When ordered In0.5Al0.5YN2 (P-4m2) is calculated with LDA, the enthalpy of formation is -1.29 eV/atom.

When Ag1 Al3 Co1 Ni1 (P3m1) is calculated with PET-OMat-S (machine-learned potential), the enthalpy of formation is -0.35 eV/atom.

We ran vdW-DF on B7 In1 N8 (Imm2) (remark: doubtful: it includes the strain energy of another functional's geometry) and found that its enthalpy of formation is -0.65 eV/atom.

In experiments on NaFeO2 (R-3m), the formation enthalpy is -698 kJ/mol (trigonal, 298 K). When α-NaFeO2 is calculated with SCAN (remark: not the ground state; doubtful: it includes the strain energy of another functional's geometry), the enthalpy of formation is -1.80 eV/atom.

When GeSSe (C2/m) is calculated with PBE+D3(BJ), the enthalpy of formation is -0.24 eV/atom.

When ordered WSe0.25Te1.75 (P3m1) is calculated with r2SCAN (remark: doubtful: it includes the strain energy of another functional's geometry), the enthalpy of formation is -0.15 eV/atom.

When Hg1 La1 Ni1 Si1 (Cmmm) is calculated with SevenNet-0 (machine-learned potential), the enthalpy of formation is -0.51 eV/atom.

When ReSTe (R3m) is calculated with PBE+D3(BJ), the enthalpy of formation is -0.09 eV/atom.

We ran SevenNet-l3i5 (machine-learned potential) on BaSrNb2O6 (P4/mmm) and found that its enthalpy of formation is -2.76 eV/atom.

When Ba3 O9 Ta1 Ti2 (P4/mmm) is calculated with LAK (remark: doubtful: it includes the strain energy of another functional's geometry), the enthalpy of formation is -3.37 eV/atom.

When an isolated sheet of S2 Se2 Sn1 Ta1 is calculated with PET-OMat-S (machine-learned potential), the enthalpy of formation is -0.49 eV/atom.

We ran PBE on PbNbAsO6 (P312) and found that its enthalpy of formation is -1.80 eV/atom.